Q: What does DFT (r2SCAN) give for AlAs [F-43m] (in biaxial tension in (111), equal strains in the plane, free along its normal)?
A: The strain normal to the plane (at 24% biaxial strain) is -7.6 % and the strain normal to the plane (at 26% biaxial strain) is -8.1 %.